{"formula": "LaCrRuP2", "sg": "I-4m2", "xc": "r²SCAN", "number of 4d electrons per ruthenium atom in filled states": 7.4, "band center ε_4d − E_F of occupied Ru states [eV]": -3.02, "number of 3p electrons per phosphorus atom in filled states": 3.5, "band center ε_3p − E_F of occupied P states [eV]": -4.30}
{"formula": "CuCd3Cl8", "sg": "C2/m", "xc": "r2SCAN+U+rVV10", "number of 3d electrons per copper atom in filled states": 9.3, "DOS-weighted average of E − E_VBM over occupied Cu 3d states [eV]": -3.52, "number of 4d electrons per cadmium atom in filled states": 10, "DOS-weighted average of E − E_VBM over occupied Cd 4d states [eV]": -6.81, "number of 3p electrons per chlorine atom in filled states": 5.6, "DOS-weighted average of E − E_VBM over occupied Cl 3p states [eV]": -1.87}
{"formula": "barium cobalt chloride BaCo2Cl6", "sg": "C2/c", "xc": "r2SCAN+U+rVV10", "number of 5p electrons per barium atom in filled states": 6.0, "DOS-weighted average of E − E_VBM over occupied Ba 5p states [eV]": -10.95, "number of 3d electrons per cobalt atom in filled states": 7.2, "DOS-weighted average of E − E_VBM over occupied Co 3d states [eV]": -2.98, "number of 3p electrons per chlorine atom in filled states": 5.7, "DOS-weighted average of E − E_VBM over occupied Cl 3p states [eV]": -1.86}
{"formula": "lithium cobalt indium fluoride LiCoInF6", "sg": "P4_2nm", "xc": "r2SCAN+U", "number of 2p electrons per fluorine atom in filled states": 5.7, "DOS-weighted average of E − E_VBM over occupied F 2p states [eV]": -3.73}
{"formula": "niobium nitride Nb3N2", "sg": "R-3c", "xc": "r²SCAN", "number of 4d electrons per niobium atom in filled states": 3.8, "band center ε_4d − E_F of occupied Nb states [eV]": -3.43, "number of 2p electrons per nitrogen atom in filled states": 4.0, "band center ε_2p − E_F of occupied N states [eV]": -6.25}
{"formula": "HoRu2SiC", "sg": "Cmcm", "xc": "r²SCAN", "number of 5d electrons per holmium atom in filled states": 2.0, "number of 4d electrons per ruthenium atom in filled states": 7.3, "band center ε_4d − E_F of occupied Ru states [eV]": -3.07, "number of 3p electrons per silicon atom in filled states": 2.8, "band center ε_3p − E_F of occupied Si states [eV]": -3.78, "number of 2p electrons per carbon atom in filled states": 3.0}
{"formula": "La-Zn-Ga compound LaZn2Ga", "sg": "Amm2", "xc": "r²SCAN", "number of 4s electrons per gallium atom in filled states": 1.2, "band center ε_4s − E_F of occupied Ga states [eV]": -6.39, "number of 4p electrons per gallium atom in filled states": 2.6, "band center ε_4p − E_F of occupied Ga states [eV]": -2.52}
{"formula": "Hf4Te5S", "sg": "C2/m", "xc": "r2SCAN+rVV10", "number of 5d electrons per hafnium atom in filled states": 3.1, "band center ε_5d − E_F of occupied Hf states [eV]": -3.24, "number of 5s electrons per tellurium atom in filled states": 1.7, "band center ε_5s − E_F of occupied Te states [eV]": -11.51, "number of 5p electrons per tellurium atom in filled states": 4.4, "band center ε_5p − E_F of occupied Te states [eV]": -3.12}
{"formula": "La-Ni-Ga-Sn compound La3NiGa3Sn2", "sg": "P-62m", "xc": "r²SCAN", "number of 5p electrons per tin atom in filled states": 2.7, "band center ε_5p − E_F of occupied Sn states [eV]": -1.99}
{"formula": "Ti3BBi", "sg": "Cmcm", "xc": "r²SCAN", "number of 6p electrons per bismuth atom in filled states": 3.7, "band center ε_6p − E_F of occupied Bi states [eV]": -3.58}
{"formula": "gadolinium ruthenium boride GdRu3B2", "sg": "P6/mmm", "xc": "r²SCAN", "number of 5d electrons per gadolinium atom in filled states": 2.0, "band center ε_5d − E_F of occupied Gd states [eV]": -2.41, "number of 4f electrons per gadolinium atom in filled states": 7.1, "band center ε_4f − E_F of occupied Gd states [eV]": -4.63, "number of 4d electrons per ruthenium atom in filled states": 7.2, "band center ε_4d − E_F of occupied Ru states [eV]": -2.58}
{"formula": "Pd-Pt-Au compound PdPt4Au2", "sg": "Cmmm", "xc": "r²SCAN", "number of 4d electrons per palladium atom in filled states": 9.2, "band center ε_4d − E_F of occupied Pd states [eV]": -2.82, "number of 5d electrons per platinum atom in filled states": 9.0, "band center ε_5d − E_F of occupied Pt states [eV]": -3.13, "number of 5d electrons per gold atom in filled states": 9.7, "band center ε_5d − E_F of occupied Au states [eV]": -4.06}
{"formula": "RbTaCl6", "sg": "R-3m", "xc": "r2SCAN+rVV10", "number of 4p electrons per rubidium atom in filled states": 6.0, "DOS-weighted average of E − E_VBM over occupied Rb 4p states [eV]": -8.97, "number of 5d electrons per tantalum atom in filled states": 3.2, "number of 3p electrons per chlorine atom in filled states": 5.4, "DOS-weighted average of E − E_VBM over occupied Cl 3p states [eV]": -1.89}
{"formula": "RbNa2Hg2Br7", "sg": "Imm2", "xc": "r2SCAN+rVV10", "number of 4p electrons per rubidium atom in filled states": 6.0, "DOS-weighted average of E − E_VBM over occupied Rb 4p states [eV]": -9.64, "number of 5d electrons per mercury atom in filled states": 10, "DOS-weighted average of E − E_VBM over occupied Hg 5d states [eV]": -5.88, "number of 4p electrons per bromine atom in filled states": 5.6, "DOS-weighted average of E − E_VBM over occupied Br 4p states [eV]": -1.66}
{"formula": "Y4PtIn", "sg": "F-43m", "xc": "r²SCAN", "number of 4d electrons per yttrium atom in filled states": 2.0, "band center ε_4d − E_F of occupied Y states [eV]": -1.64, "number of 5d electrons per platinum atom in filled states": 8.9, "band center ε_5d − E_F of occupied Pt states [eV]": -3.81, "number of 5s electrons per indium atom in filled states": 1.1, "band center ε_5s − E_F of occupied In states [eV]": -5.77}
{"formula": "magnesium zinc nickel oxide Mg14ZnNiO16", "sg": "P4/mmm", "xc": "r2SCAN+U", "number of 3d electrons per zinc atom in filled states": 9.9, "DOS-weighted average of E − E_VBM over occupied Zn 3d states [eV]": -4.54, "number of 3d electrons per nickel atom in filled states": 8.2, "DOS-weighted average of E − E_VBM over occupied Ni 3d states [eV]": -2.58, "number of 2p electrons per oxygen atom in filled states": 5.5, "DOS-weighted average of E − E_VBM over occupied O 2p states [eV]": -2.46}